formula, space group, case, functional, remark, result
non-crystalline In-Ga oxide of metal composition In:Ga = 1:1, -, "In atom (bonded to 5 O and 1 H; to 5 O without the defect; 1.99 Å from the defect) at an O vacancy holding one H (charge -1; as H on metal; the missing O was bonded to 1 In and 2 Ga; nearest metals Ga at 1.6 Å, Ga at 1.6 Å, In at 2.3 Å, In at 3.4 Å and Ga at 3.6 Å)", HSE06 on r²SCAN geometries, "such values missed their lab check, which had only other elements; a learned potential made the glass; metals trap two of the electrons, and in HSE06 such forms are almost never as stable as charge +1", ¹¹⁵In NQCC (C_Q) -289 MHz
amorphous In-Zn oxide (In:Zn = 1:5), -, metal with a share of the trapped electrons at interstitial H (charge -1; with two electrons trapped on metals), r²SCAN, such values missed their lab check; a learned potential made the glass; most sites may ionize in a larger cell; some sites include a lasting rearrangement of the glass; most sites are probably less stable than at charge +1, "site-averaged magnitude of the ⁶⁷Zn NMR quadrupolar coupling C_Q (30 such Zn sites) 22.4 MHz; 30-site minimum of the magnitude of C_Q = eQV_zz/h for Zn-67 where the atom in question is Zn 7.5 MHz; maximum absolute nuclear quadrupole coupling constant C_Q of zinc-67 among 30 sites where that atom is zinc 44.4 MHz; standard deviation (1σ) of the magnitude of the ⁶⁷Zn quadrupolar coupling constant C_Q over 30 Zn sites 11.9 MHz; size of the quadrupole coupling C_Q of ⁶⁷Zn, mean over the 6 sites where it's bonded to 2 O 41.9 MHz; size of the quadrupole coupling C_Q of ⁶⁷Zn, mean over the 24 sites where it's bonded to 3 O 17.6 MHz"
the aqueous cleavage of the Si-O bond of Si(OSi(OH)3)(OH)2-OSi(OH)3 (a cluster model of SiO2) by water (helped by H3PO4), -, "3 further explicit waters, etchant at 1 mol/L, associative path", ωB97M-V/C-PCM//B3LYP-D4, this method missed its lab check, "maximum Gibbs energy rise from the reactants or any minimum to a later transition state at 25 °C 78.3 kJ/mol; log10 k (Eyring, per bond, k in s⁻¹, 25 °C, 1 M etchant) -0.9"
amorphous Si40O40N18C10H14 cell representing SiOCN with 11 at.% H, -, "reaction Si-O + HBr → Si-Br + H-O of one molecule with one Si-O bond, scission of a representative 1.64 Å bond, with 2 O and 2 C around the attacked silicon and 2 Si subtending 120° at the leaving oxygen", r²SCAN on r²SCAN+rVV10 geometries, the same calculation in r2SCAN+rVV10 missed its lab check on reaction energies; the glass is a bond-switching model, reaction energy relative to the gas-phase molecule and the pristine glass (negative = exothermic) 2.13 eV
β-Si3N4(0001) slab with 6.0 F atoms and 6.0 NH groups per nm², -, "recoil ejection of SiF from the surface, kick 50° from the outward normal at a random open azimuth to the group SiF as a whole, which has 3 Si-N bonds to the surface and whose Si lies 1.28 Å below the highest atom, 1.50 nm² cell at 0 K, one trajectory after a recoil of 27.73 eV", r²SCAN molecular dynamics, -, attractive force drawing SiF back to the surface after 89.52 fs 0.05 eV/Å
monoclinic HfO2(001) film on an amorphous SiO2 substrate, -, Hf atom (bonded to 6 O at 1.90 to 2.42 Å; 2.1 Å from the defect's centre; 1.5 Å into the monoclinic HfO2 from the interface) at an O vacancy (charge 0; 3.4 Å into the monoclinic HfO2 from the interface) in a stack, HSE06 ΔSCF, atoms' shifts narrowly missed their lab check; one small model of the interface; the frozen core made Hf's shifts 21% too large in test molecules, Hf 4f binding energy shift with respect to the same atom without the defect -0.87 eV
wurtzite aluminum nitride, -, "Be_{Al}–Be_{Al}, charge -1, spin 1/2, about Cs symmetry, nucleus: Be with 4 N at 1.77 to 1.84 Å, part of the defect, 1.77 Å from the atom with the most spin", HSE06, -, isotropic part of the beryllium-9 hyperfine coupling tensor 4.28 MHz; ⁹Be dipolar HFC constant A_dip (A∥ = A_iso + 2A_dip) -1.04 MHz; CQ(⁹Be) 0.24 MHz; atomic spin population (Voronoi partitioning) -0.007 electrons; PAW-sphere s spin population of the atom -0.003 electrons; p contribution to the site's PAW-sphere spin magnetisation -0.007 electrons
HfO2-on-SiO2 dielectric stack on the (110) surface of silicon, -, O atom (bonded to 1 Si at 1.59 Å and 1 Hf at 1.97 Å with an angle of 129°; 3.0 Å from the defect's centre; 0.3 Å into the amorphous SiO2 from the SiO2/HfO2 interface nearest the channel's upper face) at an O vacancy (charge 0; 0.9 Å into the amorphous HfO2 from the SiO2/HfO2 interface nearest the channel's upper face) in a stack, r²SCAN ΔSCF on HSE06 geometries, atoms' shifts narrowly missed their lab check; one small model of the interface, O 1s binding energy shift with respect to the same atom without the defect -0.04 eV
"In-Ga-Zn oxide (amorphous, 1:1:2 metal atomic ratio)", -, "O atom (bonded to 2 In and 2 Zn; 3.19 Å from the defect) at an O vacancy with one H 4.3 Å away (charge -1; as H on metal; the missing O was bonded to 2 In and 2 Zn; the metals nearest to the vacant site are In at 1.7 Å, Zn at 1.9 Å, Zn at 2.0 Å, Zn at 2.6 Å and Zn at 3.3 Å)", r²SCAN, "such values missed their lab check; a learned potential made the glass; it may ionize in a larger cell; metals trap two of the electrons, and in HSE06 such forms are almost never as stable as charge +1; includes a lasting rearrangement of the glass", electric quadrupole coupling constant C_Q of the O-17 nucleus -2.00 MHz; EFG asymmetry parameter η 0.12
zincblende gallium arsenide, -, "B_{Ga}–As_{Ga}, charge +2, Cs symmetry, local vibrational mode: the highest of 3", RPBE at r²SCAN's lattice, -, "ω_harm (64-site cell, 1 k-point) 542 1/cm"
beta-Ga2O3, C2/m, "Hg on Ga's site, charge +1, spin 1, on the Ga site with 6 O at a mean 2.00 Å, about Cs symmetry, nucleus: O with 2 Ga at 1.83 Å and 1 Hg at 2.09 Å, 2.09 Å from the atom with the most spin", HSE06, -, p contribution to the site's PAW-sphere spin magnetisation 0.146 electrons
zinc-blende BN, -, "Cu on B's site, charge 0, spin 1, about C2v symmetry, nucleus: N with 4 B at 1.55 to 1.57 Å, 4.02 Å from the atom with the most spin, mean of 4 alike", DD-PBE0 on HSE06 geometries, -, isotropic part of the nitrogen-14 hyperfine tensor 2.26 MHz; nitrogen-14 anisotropic hyperfine parameter (A∥ − a)/2 0.80 MHz; ¹⁴N quadrupole coupling constant e²qQ/h -0.15 MHz; atomic spin population (Voronoi partitioning) 0.023 electrons
α-cristobalite SiO2(101) with 4.9 single silanols per nm², -, "band of the symmetric C-H stretch of CH3 bonded to Al (2 modes per cell) at the reacting site after the step Hf-O-H* + AlMe3 → Hf-O-AlMe2* + CH4 (earlier: HfCl4 binds at O-H and loses Cl as HCl, then H2O replaces the grafted group's Cl with OH, releasing HCl (three times)), 1.6 nm² cell", PBEsol, not checked against measurements; the product may have lower forms, "infrared intensity I⊥ (per cell, field perpendicular to the surface plane) 9.3 km/mol"
Ni substitution for Al at the coincidence-lattice interface between RuAl(110) and O-terminated α-quartz SiO2(0001), -, "substituting for Al 0.6 Å from the interface plane, one solute atom per 1.26 nm², matched at 10:6 surface cells, rotated by 0°, SiO2 strained by 1.1% and -1%", r²SCAN, "not checked against measurements; an idealized interface, with no sites tried inside the SiO2; the partner has distorted; the host has moments that may be an artifact; the interface was relaxed in a higher electronic state", energy change on moving the solute from a substitutional site in bulk RuAl to the segregation site -0.29 eV
aqueous acid attack by H3O⁺ on cluster-modeled SiGe (Si(GeH3)3-GeH3) with hydrolytic Si-Ge bond rupture, -, "adduct-free direct pathway, 1 M etchant, 3 added explicit waters", ωB97M-V/SMD//B3LYP-D4, "this method missed its lab check; probably too high, as the hydronium must stay beside the bond; ωB97M-V's barriers for Ge and SiGe are far above those from measured etch rates", gas-phase electronic contribution to ΔG‡ at 25 °C 202.1 kJ/mol; continuum solvation contribution to the Gibbs energy of activation at 25 °C -76.8 kJ/mol; vibrational zero-point term in the activation Gibbs energy at T = 25 °C 2.9 kJ/mol; thermal enthalpy contribution to ΔG‡ at 25 °C -5.0 kJ/mol; activation entropy term −TΔS‡ at 25 °C 65.7 kJ/mol
Ni60Al15C25 in the amorphous state, -, "melt-quenched, spin-polarised run started ferromagnetic", r²SCAN on PBEsol geometries, some light atoms bonded to each other; this functional tends to overestimate metals' moments; a learned potential made the glass, DOS at EF 0.40 states/(eV atom)
titanium diboride (TiB2), P6/mmm, In_{i} defect, RPBE on r²SCAN geometries, not checked against measurements; may not be converged with the cell's size; it pushes an atom of B off its site, solution energy of In relative to bulk In 13.39 eV
alpha-niobium dioxide, I41/a, Cu_{i} defect, DD-RSH-CAM, this charge state isn't settled, Cu–O nearest-neighbour bond length for charge +3 1.97 angstrom; Cu–O nearest-neighbour bond length for charge +2 1.95 angstrom; Cu–O nearest-neighbour bond length for charge -1 1.98 angstrom
Hf0.5Zr0.5O2-on-SiO2 dielectric stack on the (001) surface of silicon, -, O atom (bonded to 3 Zr at 2.04 to 2.48 Å; 2.4 Å from the defect's centre; 3.7 Å into the amorphous Hf0.5Zr0.5O2 from the SiO2/Hf0.5Zr0.5O2 interface nearest the channel's lower face) at an O vacancy (charge 0; 2.8 Å into the amorphous Hf0.5Zr0.5O2 from the SiO2/Hf0.5Zr0.5O2 interface nearest the channel's lower face) in a stack, r²SCAN ΔSCF on HSE06 geometries, "atoms' shifts narrowly missed their lab check; one small model of the interface; without the defect, a final state kept from drawing electrons into an empty level; a final state kept from drawing electrons into an empty level", O 1s binding energy shift with respect to the same atom without the defect -0.06 eV
clean NiAl(110) surface, -, "ordered monolayer of the thiol C18H38S (R-SH → RS* + ½ H2, R = octadecyl)", rev-vdW-DF2, "not checked against measurements; a small difference, which magnifies errors", "reaction energy ΔEr per molecule inserted into the monolayer (from 3.46 to 4.33 molecules/nm², negative if downhill) -2.5 eV"
single H trapped at an O vacancy in amorphous In–Nb–O with an In:Nb cation ratio of 5:1, -, avg. over sites, HSE06 (relaxed in HSE06), "a learned potential made the glass; not checked against measurements; leaves out levels buried in the valence band, so may be too shallow; some of its traps are shallow in r2SCAN, and may ionise in a larger cell", "ε_def − E_CBM (occupied Kohn-Sham level), q = -1 -1.02 eV"
non-crystalline In-Zn oxide of metal composition In:Zn = 1:2, -, "Zn atom (bonded to 3 O; 3.99 Å from the defect) at an O vacancy with one H 2.6 Å away (charge -1; as H on metal; the missing O was bonded to 2 In and 1 Zn; the metals nearest to the vacant site are Zn at 1.7 Å, In at 1.7 Å, In at 1.9 Å, In at 3.2 Å and Zn at 3.7 Å)", r²SCAN, "such values missed their lab check; a learned potential made the glass; metals trap two of the electrons, and in HSE06 such forms are almost never as stable as charge +1", ⁶⁷Zn NQCC (C_Q) 48.7 MHz; EFG asymmetry parameter η 0.05
amorphous In-Ga-Zn oxide (In:Ga:Zn = 2:3:1), -, "O atom (bonded to 2 Ga and 1 Zn; to 2 Ga without the defect; 2.88 Å from the defect) at an O vacancy holding one H (charge -1; as H on metal; the missing O was bonded to 1 In, 2 Ga and 1 Zn; nearest metals Ga at 1.6 Å, Ga at 1.8 Å, Zn at 2.5 Å, In at 2.8 Å and Ga at 3.3 Å)", r²SCAN, "such values missed their lab check; a learned potential made the glass; metals trap two of the electrons, and in HSE06 such forms are almost never as stable as charge +1", electric quadrupole coupling constant C_Q of the O-17 nucleus -2.77 MHz; EFG asymmetry parameter η 0.49
single Pt adatom at an A step (with a square microfacet) of Ag(111), -, -, r²SCAN+rVV10, "the adatom is metastable, as it's lower once it enters or rearranges the surface", distance to the nearest Ag atom at the step's foot 2.65 angstrom; q_Bader at the step foot -0.48 e; magnitude of the Hirshfeld spin moment at the step's foot 0.00 μB
Pt(111) (clean surface), -, "ordered monolayer of the sulfonic acid C6H6O3S (R-SO3H → RSO3* + ½ H2, R = phenyl), coverage 5 molecules nm⁻², 2 per surface cell", rev-vdW-DF2, this kind of calculation missed its lab check; includes a rearrangement of the surface, "ML thickness (top atom of uncoated substrate to top atom of film, leaving out H) 7.3 angstrom"
Sb_6 cluster on the clean InP(110) surface, -, no chemical reaction with the support, HSE06+D3(BJ)//r²SCAN+rVV10, the same calculation in r2SCAN+rVV10 missed its lab check, energy of the heaped or upright form relative to the flat-lying form -0.57 eV
amorphous In-Ga oxide (In:Ga = 1:2), -, "H atom (neighbours Ga at 1.54 Å (which has 3 O), Ga at 2.10 Å (5 O); nearest O at 2.41 and 2.42 Å) at an O vacancy with two H 3.5 and 4.1 Å away (charge 0; as two H on metals; the missing O was bonded to 1 In and 2 Ga; the metals nearest to the vacant site are Ga at 2.0 Å, In at 2.0 Å, Ga at 2.3 Å, In at 3.0 Å and In at 3.5 Å)", r²SCAN, "such values missed their lab check, which had only other elements; a learned potential made the glass", nuclear quadrupole coupling constant C_Q of ²H 0.088 MHz; EFG asymmetry parameter η 0.17
amorphous CaMgSi2O6 with one added Mo atom, -, "charge state +1, EF at midgap, averaged over the lowest-energy site of each cell", r²SCAN, not checked against measurements; a learned potential made the glass, solution energy relative to bulk Mo 2.32 eV; solution energy with a gas-phase Mo atom as reference -3.29 eV
"In-Ga-Zn oxide (amorphous, 2:1:2 metal atomic ratio)", -, "O atom (bonded to 2 In and 2 Zn; 3.79 Å from the defect) at interstitial H (charge -1; as a hydroxyl; nearest metals In at 2.6 Å, Zn at 2.6 Å, Zn at 2.6 Å, In at 2.7 Å and In at 2.8 Å)", LAK on r²SCAN geometries, "such values missed their lab check; a learned potential made the glass; it may ionize in a larger cell; metals trap two of the electrons, and in HSE06 such forms are almost never as stable as charge +1", electric quadrupole coupling constant C_Q of the O-17 nucleus 1.79 MHz
HZO (HfZrO4), Pc, "Sr_{Hf}–N_{O}, polar orthorhombic phase, Hf and Zr in alternate (001) planes, charge 0, spin 1/2, on the O site with 2 Hf and 1 Zr at a mean 2.11 Å, about C1 symmetry, nucleus: N with 1 O at 1.38 Å, 1 Hf at 2.17 Å, 1 Zr at 2.19 Å and 1 Sr at 2.70 Å, part of the defect and with the most spin", r²SCAN on HSE06 geometries, -, ¹⁴N quadrupole coupling constant e²qQ/h -6.60 MHz; atomic spin population (Voronoi partitioning) 0.732 electrons
reaction Ru(Me-amd)2(CO)2* → Ru(CH3NC(CH3)NCH2)(Me-amd)(CO)2* + H* on Ru(0001) precovered with 5.0 O per nm², -, "1.59 nm² cell, Me-amd: N,N'-dimethylacetamidinate", harmonic transition-state theory on optB88-vdW//rev-vdW-DF2, "the same calculation in rev-vdW-DF2 missed its lab check on clean surfaces' barriers; may be too fast, as any rise to the separated fragments isn't counted", lg(k_fwd/s⁻¹) at 200 °C 8.0; lg(k_fwd/s⁻¹) at 300 °C 8.9; lg(k_fwd/s⁻¹) at 400 °C 9.5
the reaction ZrBr4* + AlH3* → AlH3Br* + ZrBr3* on Al-terminated D023-ZrAl3(110), -, -, optB88-vdW//rev-vdW-DF2, this method puts whole depositions too far uphill, reaction energy with each species adsorbed separately 0.71 eV